DFT results

gaseous TeBr(NH2)⁻, doublet, anion of: amidobromotellurium by ωB97X-D3(BJ) → Hirshfeld atomic charge of Te -0.17 e, Hirshfeld atomic charge of Br -0.65 e, Hirshfeld charge of the amido ligand -0.18 e, Hirshfeld spin density on Te 0.74, Hirshfeld spin density on Br 0.21, Hirshfeld spin on NH2 0.06
clean ruthenium (0001) surface, HfCl4 adsorbed on a full inhibitor layer of 1-hexyne (bound by BuCCH → C6H9* + ½ H2; 6.3 per nm²), less one molecule per cell,, 1.57 nm² cell, gas at 10 Pa by transition-state theory on r2SCAN+rVV10 (remark: not checked against measurements; with estimated vibrations) → log10 of the equilibrium fractional coverage by the intact molecule at 250 °C, ignoring reactions -9.8
gaseous YEtCl2, name: dichloro(ethyl)yttrium by ωB97M-V//ωB97X-D3(BJ) → C 2p contribution to the orbital from which the electron is removed in vertical ionisation 70 %, Y 4d contribution to the orbital from which the electron is removed in vertical ionisation 10 %, H 1s contribution to the orbital from which the electron is removed in vertical ionisation 8 %, fraction of the vertically ionized orbital outside the occupied free-atom shells 5 %, hole-orbital RMS radius (vertical ionisation) 1.5 Å
clean RuAl(110) surface, O atom (in C2CoNO3; bonded to C, and to Ru of the surface) of reacted Co(CO)3(NO) (split into C2CoNO3 (on Al and Ru) and CO (on Ru)), coverage 1.00 per nm² by r2SCAN ΔSCF on r2SCAN+rVV10 geometries (remark: its lab check passed, but had no case like this; other products may be lower) → O 1s BE (vs. EF, one-point calibration to experiment) 530.87 eV
surface reaction Ta(CH₃)₃Cl₂(ads) + SiCl₃(ads) → Ta(CH₃)₃Cl(ads) + SiCl₄(ads) on Si-terminated TaSi₂(101̄2) by optB88-vdW//rev-vdW-DF2 (remark: the same calculation in rev-vdW-DF2 missed its lab check) → activation barrier from reactants adsorbed at infinite separation 1.65 eV
cobalt monoaluminide [Pm3̄m], isolated 1.22 nm thick (111) slab, 15 atomic layers, both faces Al-terminated, 300 K, current along [10-1] by RPBE on rescaled PBEsol geometries (remark: not checked against measurements) → ballistic conductance normalised to width 7.98 G₀/nm, G_ballistic/A 0.497 ×10¹⁵ S/m², bulk-normalized ballistic conductance per area 1.19, CRTA conductivity divided by the bulk value at identical τ 0.969
clean Cu₂O(111) surface, ligand transfer O* + NbF5 → O-NbF4* + F*, which hands F to a top Cu atom (originally bonded to 1 O), 1.24 nm² cell by rev-vdW-DF2//r2SCAN+rVV10 (remark: not checked against measurements; a ligand has nearly transferred in the adsorbed state; a surface atom is also pulled from its site; an electron probably moves on adsorption; its electronic state is in doubt; other bonds change too; the surface has already gained unpaired spins) → adsorption energy E_ads prior to reaction, with negative values for exothermic adsorption -1.47 eV
Si(111), with one H on each top Si atom, band of the Si-H stretch of SiH bonded to three Si (4 modes per cell) at the reacting site before the step Si-H* + MoO2Cl2 → Si-MoO2Cl* + HCl, 1.2 nm² cell by r2SCAN+rVV10 → ω_harm (lowest mode of the band) 2144 cm-1, ν̃_harm of the band's highest-wavenumber component 2150 cm-1